amorphous phase of InGaZnO₄ (270 K/ps quench), Zn atom (bonded to 4 O; 2.86 Å from the defect) at an O vacancy (charge +2; the missing O was bonded to 1 In, 1 Ga and 2 Zn; nearest metals Ga at 2.2 Å, In at 2.4 Å, Zn at 2.7 Å, Zn at 2.9 Å and Ga at 3.3 Å) by r2SCAN meta-GGA (remark: not checked against measurements; a learned potential made the glass; without the cell's charged background, about 0.2 eV higher per unit of positive charge; with the core hole its sign may differ) => initial-state contribution to the Zn 1s binding energy shift from the average over Zn atoms in the defect-free film 0.32 eV, change in the atom's initial-state Zn 1s binding energy on introducing the defect 0.22 eV
amorphous In-Ga-Zn oxide (In:Ga:Zn = 1:2:1), Zn atom (bonded to 4 O; 3.73 Å from the defect) at an O vacancy (charge +2; the missing O was bonded to 1 In and 2 Ga; nearest metals In at 1.8 Å, Ga at 1.9 Å, Ga at 2.2 Å, Ga at 3.5 Å and Zn at 3.7 Å) by r2SCAN meta-GGA (remark: not checked against measurements; a learned potential made the glass; includes a lasting rearrangement of the glass; without the cell's charged background, about 0.2 eV higher per unit of positive charge; with the core hole its sign may differ) => initial-state contribution to the Zn 1s binding energy shift from the average over Zn atoms in the defect-free film -0.35 eV, change in the atom's initial-state Zn 1s binding energy on introducing the defect -0.09 eV
a-InZnO (In:Zn = 1:3), Zn atom (neighbours O at 2.00, 2.01 and 2.02 Å; H at 1.67 Å; nearest metal Zn at 2.80 Å; 1.67 Å from the defect) at interstitial H (charge -1; as H on metal; nearest metals Zn at 1.7 Å, Zn at 1.7 Å, Zn at 2.5 Å, Zn at 2.7 Å and Zn at 2.8 Å) by r2SCAN meta-GGA (remark: not checked against measurements; a learned potential made the glass; usually not the lowest form at this charge; without the cell's charged background, about 0.2 eV higher per unit of positive charge; with the core hole its sign may differ) => initial-state contribution to the Zn 1s binding energy shift from the average over Zn atoms in the defect-free film 0.34 eV, change in the atom's initial-state Zn 1s binding energy on introducing the defect -0.25 eV
In-Ga-Zn oxide (amorphous, 2:1:2 metal atomic ratio), Zn atom (bonded to 4 O; 3.98 Å from the defect) at an O vacancy holding one H (charge +1; as H on metal; the missing O was bonded to 1 In, 1 Ga and 1 Zn; nearest metals Ga at 1.6 Å, Zn at 2.0 Å, In at 2.4 Å, Zn at 3.5 Å and Zn at 3.7 Å) by r2SCAN meta-GGA (remark: not checked against measurements; a learned potential made the glass; without the cell's charged background, about 0.2 eV higher per unit of positive charge; with the core hole its sign may differ) => initial-state contribution to the Zn 1s binding energy shift from the average over Zn atoms in the defect-free film 0.14 eV, change in the atom's initial-state Zn 1s binding energy on introducing the defect 0.13 eV
a-GaZnO (Ga:Zn = 1:5), Zn atom (bonded to 2 O and 1 H; to 3 O without the defect; 1.75 Å from the defect) at an O vacancy holding one H (charge -1; as H on metal; the missing O was bonded to 4 Zn; nearest metals Zn at 1.8 Å, Zn at 1.8 Å, Zn at 2.2 Å, Zn at 2.7 Å and Zn at 3.3 Å) by r2SCAN meta-GGA (remark: not checked against measurements; a learned potential made the glass; metals trap two of the electrons, and in HSE06 such forms are almost never as stable as charge +1; without the cell's charged background, about 0.2 eV higher per unit of positive charge; with the core hole its sign may differ) => initial-state contribution to the Zn 1s binding energy shift from the average over Zn atoms in the defect-free film 1.46 eV, change in the atom's initial-state Zn 1s binding energy on introducing the defect 0.96 eV
In-Ga-Zn oxide (amorphous, 4:1:1 metal atomic ratio), Zn atom (with a share of the trapped electrons; neighbours O at 1.88 and 1.94 Å; nearest metal In at 2.60 Å; 4.47 Å from the defect) at interstitial H (charge -1; as a hydroxyl; nearest metals Zn at 2.5 Å, In at 2.8 Å, In at 2.8 Å, Ga at 3.0 Å and Ga at 3.1 Å) by r2SCAN meta-GGA (remark: not checked against measurements; a learned potential made the glass; it may ionize in a larger cell; metals trap two of the electrons, and in HSE06 such forms are almost never as stable as charge +1; without the cell's charged background, about 0.2 eV higher per unit of positive charge; with the core hole its sign may differ) => initial-state contribution to the Zn 1s binding energy shift from the average over Zn atoms in the defect-free film 0.79 eV, change in the atom's initial-state Zn 1s binding energy on introducing the defect 1.03 eV
In-Ga-Zn oxide (amorphous, 1:3:2 metal atomic ratio), Zn atom (neighbours O at 2.02, 2.07, 2.08, 2.13, 2.19 and 2.33 Å; nearest metal Ga at 2.87 Å), defect-free, quenched sample 2 by r2SCAN meta-GGA (remark: not checked against measurements; a learned potential made the glass) => initial-state contribution to the Zn 1s binding energy shift from the average over Zn atoms in the defect-free film -0.47 eV
In-Ga-Zn oxide (amorphous, 1:1:4 metal atomic ratio), Zn atom (bonded to 4 O; 3.76 Å from the defect) at an O vacancy holding one H (charge +1; as H on metal; the missing O was bonded to 1 Ga and 3 Zn; nearest metals Ga at 1.7 Å, Zn at 1.9 Å, Zn at 2.5 Å, Zn at 2.6 Å and Zn at 3.2 Å) by r2SCAN meta-GGA (remark: not checked against measurements; a learned potential made the glass; includes a lasting rearrangement of the glass; without the cell's charged background, about 0.2 eV higher per unit of positive charge; with the core hole its sign may differ) => initial-state contribution to the Zn 1s binding energy shift from the average over Zn atoms in the defect-free film 0.21 eV, change in the atom's initial-state Zn 1s binding energy on introducing the defect 0.18 eV